Calculated properties

Q: What does PBEsol give for Mo₂O₆W(100) (P4₂/mnm) (9.8 Å film)?
A: The D(E) averaged from about 0.2 eV below to about 0.2 eV above EF is 0.375 states/eV per atom.

Task: estimate the HSE06 result for the (0001) surface of TaRu3 (R-3m) (8.8 Å film).
Answer: D(E) averaged from about 0.2 eV below to about 0.2 eV above EF 0.701 states/eV per atom

Task: estimate the HSE06 result for the (110) surface of YNiCu (Pmma) (9.4 Å film) (remark: doubtful).
Answer: D(E) averaged from about 0.2 eV below to about 0.2 eV above EF 0.430 states/eV per atom

Task: estimate the LDA result for Al₂Zr₃(100) (P4₂/mnm) (11.4 Å film).
Answer: D(E) averaged from about 0.2 eV below to about 0.2 eV above EF 1.231 states/eV per atom

Task: estimate the r²SCAN result for C₄Hf₃Zr(110) (P4/mmm) (6.9 Å film).
Answer: D(E) averaged from about 0.2 eV below to about 0.2 eV above EF 0.160 states/eV per atom

Task: estimate the LDA result for CaGa₂GePd(100) (I4mm) (6.2 Å film).
Answer: D(E) averaged from about 0.2 eV below to about 0.2 eV above EF 0.528 states/eV per atom

Q: What does HSE06 give for the (10-10) surface of Ba2Pd6CuP (R-3m) (7.8 Å film)?
A: The D(E) averaged from about 0.2 eV below to about 0.2 eV above EF is 0.340 states/eV per atom.

Q: What does HSE06 give for the (100) surface of Mn3Fe4 (C2/m) (8.0 Å film)?
A: The D(E) averaged from about 0.2 eV below to about 0.2 eV above EF is 0.340 states/eV per atom, the near-EF spin polarization is -41.87 % and the maximum local spin moment is 3.926 μ_B.

Q: What does PBEsol give for a (10-10) film of AlCu₅ (about 8 Å thick ({11-20} on the underlying hexagonal axes), with Ru for the outermost Cu)?
A: The D(E) averaged from about 0.2 eV below to about 0.2 eV above EF is 0.829 states/eV per atom.

Q: What does HSE06 give for AlCuPd₂(100) (I4/mmm) (8.0 Å film) (remark: doubtful)?
A: The D(E) averaged from about 0.2 eV below to about 0.2 eV above EF is 0.297 states/eV per atom.

Task: estimate the HSE06 result for TaZn₄Zr₅ (P4/mmm).
Answer: D(E) averaged from about 0.2 eV below to about 0.2 eV above EF 0.489 states/eV per atom

Task: estimate the HSE06 result for IrPtZr₄(101) (P4/mcc) (6.3 Å film).
Answer: D(E) averaged from about 0.2 eV below to about 0.2 eV above EF 0.665 states/eV per atom

Task: estimate the TM result for Au₃Cu₂(001) (Immm) (7.5 Å film).
Answer: D(E) averaged from about 0.2 eV below to about 0.2 eV above EF 0.307 states/eV per atom

Q: What does LDA give for the (10-10) surface of Y3NiGa3Si2 (P-62m) (17.6 Å film)?
A: The D(E) averaged from about 0.2 eV below to about 0.2 eV above EF is 0.449 states/eV per atom.

Q: What does HSE06 give for AsNiS(010) (Pca2₁) (11.2 Å film)?
A: The D(E) averaged from about 0.2 eV below to about 0.2 eV above EF is 0.397 states/eV per atom.

Q: What does r2SCAN+SOC give for InPu (P4/mmm)?
A: The D(E) averaged from about 0.2 eV below to about 0.2 eV above EF is 1.561 states/eV per atom, the maximum local spin moment is 5.411 μ_B and the largest single-atom μ_orb (magnitude) is 1.655 μ_B.

Task: estimate the rev-vdW-DF2 result for the (100) surface of Pd4Au4Ag (I4/mmm) (8.4 Å film).
Answer: D(E) averaged from about 0.2 eV below to about 0.2 eV above EF 0.958 states/eV per atom

Task: estimate the BEEF-vdW result for a (101) film of PtSi (about 8 Å thick, with Pd for the outermost Pt).
Answer: D(E) averaged from about 0.2 eV below to about 0.2 eV above EF 0.449 states/eV per atom

Task: estimate the optPBE-vdW result for the (010) surface of Hf5C4N (Immm) (4.6 Å film).
Answer: D(E) averaged from about 0.2 eV below to about 0.2 eV above EF 0.299 states/eV per atom

Task: estimate the EV93 result for the (100) surface of Ir2Ni (Immm) (12.1 Å film).
Answer: D(E) averaged from about 0.2 eV below to about 0.2 eV above EF 1.388 states/eV per atom

Task: estimate the r²SCAN result for Ga₂InPd₈(001) (Immm) (18.2 Å film).
Answer: D(E) averaged from about 0.2 eV below to about 0.2 eV above EF 0.365 states/eV per atom

Q: What does LDA give for BrClTh (P2₁/m) (remark: doubtful)?
A: The D(E) averaged from about 0.2 eV below to about 0.2 eV above EF is 0.476 states/eV per atom.

Q: What does PBEsol give for a (110) film of F₆K₂NaZn (about 9 Å thick, with Br for the outermost F)?
A: The D(E) averaged from about 0.2 eV below to about 0.2 eV above EF is 0.070 states/eV per atom.

Q: What does PBEsol give for CaP₃(100) (C2/m) (7.9 Å film)?
A: The D(E) averaged from about 0.2 eV below to about 0.2 eV above EF is 0.192 states/eV per atom.

Task: estimate the HSE06 result for Al₃NiTi₂(10-10) (P6₃/mmc) (4.4 Å film).
Answer: D(E) averaged from about 0.2 eV below to about 0.2 eV above EF 0.382 states/eV per atom, near-EF spin polarization -5.68 % and maximum local spin moment 1.005 μ_B

Task: estimate the HSE06 result for the (0001) surface of MnFe3 (P63/mmc) (9.7 Å film) (remark: doubtful).
Answer: D(E) averaged from about 0.2 eV below to about 0.2 eV above EF 0.480 states/eV per atom and near-EF spin polarization -27.27 %

Task: estimate the HSE06 result for the (10-10) surface of FePt2 (P-62m) (12.7 Å film).
Answer: D(E) averaged from about 0.2 eV below to about 0.2 eV above EF 0.402 states/eV per atom, near-EF spin polarization -44.14 % and maximum local spin moment 3.697 μ_B

Q: What does optB86b-vdW give for HfNiSc(001) (Pnma) (15.3 Å film)?
A: The D(E) averaged from about 0.2 eV below to about 0.2 eV above EF is 0.957 states/eV per atom.

Q: What does r2SCAN+SOC give for LaPPd (P6₃/mmc)?
A: The D(E) averaged from about 0.2 eV below to about 0.2 eV above EF is 0.240 states/eV per atom.

Q: What does r²SCAN give for a (110) film of Fr3Bi (about 10 Å thick) (remark: doubtful)?
A: The D(E) averaged from about 0.2 eV below to about 0.2 eV above EF is 0.633 states/eV per atom.

Q: What does r²SCAN give for Ba₂LaO₆Rh (Fm-3m)?
A: The D(E) averaged from about 0.2 eV below to about 0.2 eV above EF is 0.385 states/eV per atom, the near-EF spin polarization is -100 % and the maximum local spin moment is 1.060 μ_B.

Q: What does WC give for Ba₂CaO₆Ta(010) (C2/m) (8.9 Å film)?
A: The D(E) averaged from about 0.2 eV below to about 0.2 eV above EF is 0.977 states/eV per atom.